## beta-AgI (P63mc), (10-10) surface
r²SCAN results
γ_surf: 0.11 J/m^2

## HfPd (Cmcm), (111) surface
r²SCAN results
γ_surf: 1.69 J/m^2

## Zr2Ge3 (Pmmn, orthorhombic), (001)-oriented surface
r²SCAN results
γ_surf: 1.13 J/m^2

## NiCuBi2 (P-3m1, trigonal), (10-13)-oriented surface, spin polarization neglected
r²SCAN results
γ_surf: 0.70 J/m^2

## K6CdAs2Se (R-3m, rhombohedral), (01-15)-oriented surface
r2SCAN+rVV10 results
γ_surf: 0.30 J/m^2

## anti-NiAs-type NbN, (10-10)-oriented surface
r²SCAN results
γ_surf: 2.47 J/m^2

## Ca3AuI5 (P-3m1, trigonal), (0001)-oriented surface
r2SCAN+rVV10 results
γ_surf: 0.09 J/m^2

## LiSb3O8 (P2_1/c, monoclinic), (111)-oriented surface
r²SCAN results
γ_surf: 1.37 J/m^2

## Ti3VO6 (R-3, rhombohedral), (10-17)-oriented surface
r²SCAN results
γ_surf: 1.45 J/m^2

## Ag3BiCl6 (R-3, rhombohedral), (10-11)-oriented surface
r²SCAN results
γ_surf: 0.18 J/m^2

## Rb31BaAcTi7O32 (P1, triclinic), (1-10)-oriented surface
r²SCAN results
remark: perhaps lowered by a distortion
γ_surf: 0.42 J/m^2

## vaterite LuBO3 (C2/c, monoclinic), (010)-oriented surface
r²SCAN results
γ_surf: 0.95 J/m^2